DFT results

According to RPBE, RuFe2Ni (P4/mmm) (under uniaxial strain of +1% in the [001] direction) has a density of states N(E) averaged over approximately EF ± 0.2 eV of 1.310 states/eV per atom, an average vF of 2.164 10⁵ m/s, an electron spin polarization in an energy window around EF of -14.22 % and a highest spin magnetic moment among all atomic sites of 2.351 Bohr magnetons.
At the PBE level, Pb3Zr2TiO9 (Cm) (under uniaxial strain of +2.25% in the [001] direction) shows a largest Zr–ligand distance in the first coordination shell of 2.316 Å and an average strain perpendicular to the loading direction of -0.593 %.